Simulation summary

| Crystal | Space group | System | Method | Remark | Result |
|---|---|---|---|---|---|
| cation-terminated In0.5Ga0.5As(001) capped with Al2O3 | - | Al atom (bonded to 4 O at 1.73 to 1.96 Å; 2.2 Å from the defect's centre; 1.7 Å into the amorphous Al2O3 from the interface) at an O vacancy (charge +2; 3.3 Å into the amorphous Al2O3 from the interface) in a stack | HSE06 ΔSCF | atoms' shifts narrowly missed their lab check; one small model of the interface; the alloy is an ordered stand-in; the frozen core made Al's shifts 12% off in test molecules | aluminum 2p binding energy minus its average over the interior of the amorphous Al2O3 lacking the defect 1.30 eV |
| the aqueous oxidation of the Si-Si bond of SiH2(OH)-SiH2CH3 (a cluster model of carbon-doped silicon) by H2O2 | - | 3 further explicit waters, etchant at 1 mol/L, multistep oxidation | LC-ωPBE-D3(BJ)/SMD//B3LYP-D4 | this method missed its lab check | Gibbs free energy of activation ΔG‡ at 25 °C for the greatest climb from the reactants or any previously reached minimum 133.1 kJ/mol; base-10 logarithm of the per-bond Eyring rate in s⁻¹ at 25 °C and an etchant concentration of 1 mol L⁻¹ -10.5 |
| CO loss from cyclo[C(CC)CHCHC(CO)CHCH]* on Ru(10-11) to give cyclo[C(CC)CHCHCCHCH]* and CO* | - | - | r²SCAN+rVV10//rev-vdW-DF2 | not checked against measurements | reaction energy for separately adsorbed reactants and products 0.09 eV |
| gas-phase reaction e + POBr3 → POBr2 + Br⁺ + 2e | - | - | CCSD(T)//ωB97X-D3(BJ) | not checked against measurements | thermodynamic threshold energy at 0 K 14.46 eV |
| single Mo adatom on 1L-MoSe2 | - | no chemical reaction with the support | rev-vdW-DF2 | the same calculation in r2SCAN+rVV10 missed its lab check | energy released on adsorbing a free atom from vacuum (positive if exothermic) 1.14 eV |
| osmium monosilicide | Pm-3m | silicon self-interstitial, most favourable hollow-site position identified, excluding dumbbell configurations | RPBE + dilute-defect thermodynamics | not checked against measurements; uses lower magnetic states in which it wasn't relaxed | E_f^eff (300 °C, stoichiometric) 6.07 eV; effective formation energy at 300 °C with 0.2 at.% excess Os 7.04 eV; effective formation energy at 300 °C with 0.2 at.% excess Si 5.11 eV |
| aluminum antimonide | - | chromium interstitial | DD-RSH-CAM | a lower state may be missing; the guest may have taken a host atom's site; spin-orbit coupling matters here, and is left out; a less sure level; may be too deep; less sure for a partly filled d or f shell; a charge may not be stable; this method missed its lab check | trap level Et − Ev (1-/0) 1.75 eV; trap depth Ec − Et (1-/0) 0.04 eV |
| rhodium | Fm-3m | Zn substituting for Rh at the unstable stacking fault for 1/6[11-2] slip on (111) | PBEsol on r²SCAN geometries | not checked against measurements | segregation energy at the site closest to the fault plane (negative = bound) -0.127 eV |
| gaseous CoCl(OH) | - | name: chloro(hydroxo)cobalt | B2GP-PLYP-D3(BJ)//ωB97X-D3(BJ) | not checked against measurements | VIE 10.66 eV; adiabatic ionization energy (AIE) 10.03 eV |
| clean Si(001)-2×1 | - | reaction SiH3CH3(g) → SiH2CH3* + H* (dissociative adsorption; SiH2CH3 goes to the Ge atom and H to the Si atom) at the two atoms of one dimer (bare Si and bare Ge), 2.36 nm² cell | HSE06-D3(BJ)//r²SCAN+rVV10 | not checked against measurements | adsorption energy before reaction, E(adsorbed) − E(separated) -0.77 eV; overall reaction energy, from the separated reactants to the product -2.12 eV |
| silicon nitride | - | N recoil, β-Si3N4 structure type, one 17.2 eV recoil event along [-0.01 0.26 -0.26 -1] from a site on a threefold rotation axis with 3-fold silicon coordination, directed 64° away from a bonded neighbour, nitrogen atom 2.4 Å ahead lying 1.5 Å off the initial line of flight, 182-atom supercell at 0 K | r²SCAN molecular dynamics | - | distance of the primary knock-on atom (PKA) from its initial position at 27.96 fs 2.33 Å; distance of the primary knock-on atom (PKA) from its initial position at 40.49 fs 2.69 Å; distance of the primary knock-on atom (PKA) from its initial position at 60.24 fs 2.76 Å; distance of the primary knock-on atom (PKA) from its initial position at 86.89 fs 2.73 Å; distance of the primary knock-on atom (PKA) from its initial position at 132.51 fs 2.80 Å; distance of the primary knock-on atom (PKA) from its initial position at 195.66 fs 3.01 Å |
| gallium nitride | - | fluorine interstitial, charge 0, spin 1/2, about Cs symmetry, nucleus: N with 4 Ga at 1.93 to 1.97 Å, 2.72 Å from the atom with the most spin | hybrid DFT (HSE06) | this charge is never the stable one | ¹⁴N principal hyperfine coupling constant (smallest in magnitude) 10.4 MHz; ¹⁴N HFC principal value Aii (second largest in magnitude) 10.5 MHz; ¹⁴N HFC tensor principal value of greatest magnitude 23.3 MHz; core-polarization contribution to the ¹⁴N isotropic hyperfine coupling constant -4.12 MHz |
| 4H-SiC (P63mc) with Al on 1.56% of the C sites (7.6×10²⁰ cm⁻³) | - | periodic array of neutral dopants, site beside 4 Si (hexagonal), at the undoped r2SCAN lattice, site symmetry 3m, no spin-orbit coupling | HSE06 on r²SCAN geometries | not checked against measurements; another form is close in energy, and other methods may prefer it | mag. moment/dopant 1 μB; atom-resolved magnetic moment M(Al) 0.14 μB; magnetic moment on the atoms neighboring Al 0.21 μB |
| bismuth-doped Si3Ge (P-4m2) containing 2.5×10²⁰ cm⁻³ of substitutional Bi_Ge (2.08% of that sublattice) | - | ordered alloy, neutral dopants in a periodic supercell, undoped r2SCAN lattice parameters, without SOC | TASK on r²SCAN geometries | not checked against measurements; the sampled k-points may miss some valleys | EF − EC (undoped host with the same number of electrons in jellium) 0.299 eV |
| second transition state in the aqueous cleavage of the Si-O bond of Si(OSiH3)F2-OSiH3 (a cluster model of SiO2) by water (helped by H2PO4⁻) | - | 3 further explicit waters, etchant at 1 mol/L, associative path; at this point: H transfer | B3LYP-D4/C-PCM | - | r(Si–O_leaving) 1.650 Å; imaginary frequency (absolute value) 336 cm⁻¹ |
| wurtzite AlN with Mg on 25% of the cation sites and Zr on 25% of the cation sites, with the dopants filling whole columns along c | - | stress-free, Al24Mg12Zr12N48 cell | DFT (LDA) | the same calculation in r2SCAN+rVV10 missed its lab check | high-frequency dielectric constant perpendicular to the c axis 5.56; optical dielectric constant along the c-axis 5.91 |
| Pnma Rh2Si(010) under a thin melt-quenched Al2O3 layer | - | layer of 50 atoms per nm², mean of 2 samples, 80 Å² surface cell | DFT (r2SCAN) | not checked against measurements; a learned potential made the layer; a wider cell would probably scatter more | k∥-conserving fraction of electron reflection 0.61; share of reflected electrons that change band 0.56 |
| silicon dangling bond back-bonded to three silicon atoms near the interface of SiO2 with Si(001) (model #3) | - | 0.8 Å into the Si from interface 2, total charge +1, reaction: Si-H + H in a bond of the channel → bare Si + H2 | HISS | one path at one site in one model; the H2 is bound to the site; the reactants have a lower arrangement; the same calculation in HSE06 missed its lab check | E(initial) w.r.t. isolated neutral DB + gas-phase H2 + hole at E_VBM(Si) -0.59 eV |
| gas-phase reaction SbH2Br → SbH + HBr | - | - | ωB97M(2)//PBE0-D3(BJ) | not checked against measurements; the products need a change of spin | HTS − H_reactants at 298 K, single step 215.3 kJ/mol |
| W (110), bare | - | reaction HfCp(NMe2)3 → C11H22HfN3* + H* (by C-H scission; HfCp(NMe2)3 = (cyclopentadienyl)tris(dimethylamido)hafnium) at a full inhibitor layer of isopropanol (bound by iPrOH → C3H7O* + ½ H2; 4.0 per nm²), 1.48 nm² surface unit cell, gas-phase pressure of 10 Pa | transition-state theory on optB88-vdW//r²SCAN+rVV10 | not checked against measurements; assumes that the H is carried off; the top may be a constrained point on the way into the layer; with estimated vibrations | log10 of the net rate per site in s⁻¹ at 150 °C, for this reaction in the absence of competing ones -20.8; log10 of the net rate per site in s⁻¹ at 250 °C, for this reaction in the absence of competing ones -18.2; log10 of the net rate per site in s⁻¹ at 350 °C, for this reaction in the absence of competing ones -16.4 |
| HF2⁻-induced splitting of the Si–N bond of the water-solvated silicon nitride cluster Si(NH2)3-NHSiH3 | - | 1 M etchant, 3 more waters treated explicitly, associative channel | ωB97M-V/SMD//B3LYP-D4 | this method missed its lab check | reactant complex (RC) electronic energy relative to infinitely separated reactants -48.4 kJ/mol; electronic energy of the first transition state (Si-F bond formation) relative to the separated reactants -49.6 kJ/mol; ΔEel (separated reactants → INT1 adduct) -108.8 kJ/mol; electronic energy of TS2 (H transfer) relative to the separated reactants -40.4 kJ/mol; ΔE_elec of INT2 (adduct) vs. separated reactants -40.6 kJ/mol; electronic energy of the third saddle point (H transfer) relative to the separated-reactant limit -32.3 kJ/mol |
| CH3Cl adsorbed on Ni-terminated δ-Ni2Si(100) (axes b < a < c) | - | - | detailed balance with unit sticking on RPBE//rev-vdW-DF2 | the same calculation in rev-vdW-DF2 missed its lab check on binding energies | desorption rate constant at 200 °C, log10(k/s⁻¹) 13.2; desorption rate constant at 300 °C, log10(k/s⁻¹) 13.5; desorption rate constant at 400 °C, log10(k/s⁻¹) 13.6 |
| dissociation of an isolated BCl2(NH3) molecule into BCl(NH3) and Cl⁻ upon capture of a free electron | - | - | r²SCAN-D4//ωB97X-D3(BJ) | not checked against measurements | thermodynamic threshold energy at 0 K 1.08 eV |
| 2H-tungsten diselenide | P6_3/mmc | vacancy–hydrogen defect pair (Va(Se)–H(i)), 2H polytype, at the measured lattice, charge +1, C3v symmetry, local vibrational mode: the highest of 2 | DFT (PBEsol) | - | harmonic wavenumber ν̃ 1004 cm⁻¹ |
| single Ga atom on free-standing monolayer 1H-MoS2 with a V_MoS3 vacancy complex (one Mo and three neighbouring S, cut from the upper face) | - | - | RPBE on r²SCAN+rVV10 geometries | not checked against measurements; leaving the opening costs more | barrier to cross the sheet from its most stable binding site 0.60 eV |
| CHCHCHCC adsorbed on the Si-precovered (13.0 nm⁻²), Ni/Si-terminated (111) surface of NiSi | - | 1.16 nm² surface supercell | RPBE//rev-vdW-DF2 | the same calculation in rev-vdW-DF2 missed its lab check on clean surfaces | formation energy (reference species: CH4(g), H2(g)) 8.02 eV; ΔE_ads relative to the clean surface (positive = weaker adsorption) 0.45 eV |
| hydrogenated amorphous silicon, with 10% H (modelled as H12Si108) | - | reaction Si-H + H2 → Si-H + H2 of one molecule with one Si-H bond, at one 1.5 Å bond picked as typical, with the attacked Si bonded to H at 1.50, Si at 2.38, Si at 2.39 and Si at 2.41 Å, and the leaving H to 1 Si, in the product | r²SCAN+rVV10 | a learned potential made the glass | QTAIM charge of the attacked Si center 0.61 e; Bader charge on the attacking H atom of the molecule -0.64 e |
| ordered In0.125Al0.875N | Cm | molybdenum interstitial, ordered alloy | hybrid DFT (HSE06) | a lower state may be missing; a further charge may be stable; this method missed its lab check | q_max (stable charge states) 4 e; lowest stable defect charge state 0.00 e |
| a free-standing (011) film of 8 cation layers cut from polar orthorhombic (Pca21) ZrO2 | - | polar axis c, 1×2 cell, with 3 × (OH⁻ added on the positive face and H⁺ added on the negative face) per 76 Å² cell | r²SCAN+rVV10 | not checked against measurements; it may have no barrier to the lower form; sensitive to the arrangement of H; only metastable; the k-mesh can miss a band edge | ionization potential E_vac − E_VBM at the positively polarized surface 6.37 eV; ionization energy of the negative polar surface 6.40 eV; electron affinity (positive polarization face) 2.53 eV; electron affinity (EA) on the face with negative polarisation charge 2.56 eV; computed band gap (counting any surface states) 3.84 eV |
| lone Ir atom adsorbed on Cu(110) with both in-plane lattice constants expanded by 3% | - | - | transition-state theory on RPBE with r²SCAN+rVV10's prefactor | not checked against measurements; the adatom is metastable, as it's lower once it enters or rearranges the surface | Γ_hop per path in the second easiest direction at 25 °C 6e-18 s⁻¹; Γ_hop per path in the second easiest direction at 100 °C 5e-12 s⁻¹; Γ_hop per path in the second easiest direction at 250 °C 2.9e-05 s⁻¹; Γ_hop per path in the second easiest direction at 400 °C 0.16 s⁻¹ |
| reduced-density amorphous InGaZnO4 (ρ = 5.53 g cm⁻³) | - | O atom (bonded to 1 In, 2 Ga and 1 Zn; 3.81 Å from the defect) at interstitial H (charge +1; as a hydroxyl; nearest metals Ga at 2.3 Å, Zn at 2.6 Å, Zn at 2.7 Å, Ga at 2.9 Å and In at 3.1 Å) | DFT (r2SCAN) | such values missed their lab check; a learned potential made the glass; the sign means little, as η is near 1 | ¹⁷O quadrupolar coupling constant C_Q 2.42 MHz; asymmetry parameter of the nuclear quadrupole interaction 1 |
| the reaction CCHCHC* → 2 CHC* on N/Ti-terminated TiN(100) | - | - | harmonic transition-state theory on RPBE//rev-vdW-DF2 | a much lower path may exist | log10 of the forward rate constant in s⁻¹ at 200 °C 1.3; log10 of the forward rate constant in s⁻¹ at 300 °C 3.9; log10 of the forward rate constant in s⁻¹ at 400 °C 5.7; log10(k_rev/s⁻¹) at 300 °C, per site at unit coverages 1.3 |